Simulation summary

compound & system & functional & remark & barrier height from the adsorbed reactant to the transition state [eV] & TS energy vs. gas-phase reactant [eV] \\
\hline
the reaction Ru(cymene)(chd)* → Ru(cyclo[C(CH(CH3)2)CHCHC(CH2)CHCH])(chd)* + H* on Ru(0001) & chd: 1,3-cyclohexadiene, cymene: p-cymene & optB88-vdW//rev-vdW-DF2 & the same calculation in rev-vdW-DF2 missed its lab check & 0.42 & -1.34 \\